Ba8Sr7Bi8MgIn8O48 [P1], (2-10) surface
functional: r2SCAN meta-GGA
remark: may be polar
surface energy γ: 1.14 J/m²

ZrTi<sub>2</sub>O<sub>6</sub> [P1, no. 1]
functional: r2SCAN meta-GGA
volume: 10.9 Å3/atom

Hf<sub>2</sub>S<sub>3</sub> [C2/m, no. 12]
functional: r2SCAN meta-GGA
magnetization M: 0.00 μB/atom

BiInS [C2/m, no. 12]
functional: r2SCAN meta-GGA
energy separation between the CBM and the opposite-spin conduction band edge: 0.00 eV
energy separation to the next conduction band at the CBM: 0.98 eV
closest approach in energy of the top valence band to the next lower band around the VBM: 0.06 eV
lowest hole effective mass in any crystal direction: 0.13 mₑ
hole effective mass in the heaviest direction: 7.43 mₑ
splitting between the spin-up and spin-down valence band maxima: 0.00 eV

CaF2 [Fm-3m], no spin
functional: r2SCAN meta-GGA
density: 3.22 g cm⁻³
E<sub>coh</sub> per atom: 5.53 eV atom⁻¹
measured: CaF2 (CaF2 type, Fm-3m): density 3.18 g/cm³; CaF2 (Fm-3m): cohesive energy 1548 kJ/mol (enthalpy of atomization)

Pr<sub>2</sub>MgIr<sub>2</sub> [Immm, no. 71]
functional: r2SCAN meta-GGA
shear modulus: 27 GPa
E-modulus: 74 GPa

Mg<sub>3</sub>ZrCd<sub>4</sub>(001) [P4/mmm, no. 123]
functional: RPBE
remark: on the Mg side of (001), next to Mg
RPBE activation energy for H<sub>2</sub> dissociation from the gas phase: 1.163 eV
RPBE transition-state energy for H<sub>2</sub> dissociation: 1.16 eV
RPBE dissociative adsorption energy of H<sub>2</sub> (adjacent fragments): 0.00 eV

V<sub>7</sub>Ga [Im-3m, no. 229]
functional: r2SCAN meta-GGA
formation enthalpy: -0.12 eV atom⁻¹

ordered inverse spinel magnesium indate(001) [P4<sub>1</sub>22, no. 91], against: water
functional: band alignment in G0W0 (on r2SCAN's bands)
remark: about 0.4 eV less on a face of like energy
CBM energy above the H⁺/H₂ redox level at pH 7 (G₀W₀): -0.02 eV
limiting driving force for water splitting at pH 7 on the most stable surface (G0W0): -0.02 eV

BiInSe3 [P-3m1], no spin
functional: rev-vdW-DF2
formation enthalpy: -0.43 eV atom⁻¹

Fe<sub>2</sub>Pd [Fd-3m, no. 227], double counting: fixed, kelvin: 600
functional: r2SCAN+DMFT at 600 K with a fixed double counting, paramagnetic
paramagnetic DMFT band gap: 0.0 eV
largest PM-state long-lived site magnetic moment along one axis calculated with DMFT: 2.07 Bohr magnetons
maximum instantaneous local moment along a single axis (DMFT): 2.50 Bohr magnetons

Mg<sub>16</sub>Si<sub>8</sub>C [Pm, no. 6], spin polarization neglected
functional: r2SCAN meta-GGA
density: 2.20 g cm⁻³
E<sub>coh</sub> per atom: 2.94 eV atom⁻¹
electronic density of states at the Fermi level N(E<sub>F</sub>): 0.235 per eV per atom

TaCu3 [Pmmn]
functional: r2SCAN meta-GGA
volume: 13.0 Å3/atom

Sr<sub>4</sub>Bi<sub>3</sub>(100) [I-43d, no. 220]
functional: r2SCAN meta-GGA
workfunction: 2.80 eV

CaY<sub>3</sub>Ir<sub>8</sub>(0001) [R3m, no. 160]
functional: r2SCAN meta-GGA
remark: on the Ca side of (0001), next to Ca and Ir
r2SCAN N<sub>2</sub>* dissociation barrier: 1.01 eV
r²SCAN barrier height E<sub>b</sub> for dissociative chemisorption of gaseous N<sub>2</sub>: 0.58 eV
E<sub>ads</sub>(dissociated N<sub>2</sub>, adjacent fragments, r2SCAN): 0.52 eV
transition-state energy E<sub>TS</sub> for dissociative adsorption of N<sub>2</sub> (r²SCAN): 0.583 eV

argyrodite-type Ag<sub>8</sub>TiS<sub>6</sub>
functional: r2SCAN+rVV10
density: 6.22 g cm⁻³
signed distance to the hull of all other phases (positive above): 6 meV atom⁻¹
E<sub>coh</sub> per atom: 3.63 eV atom⁻¹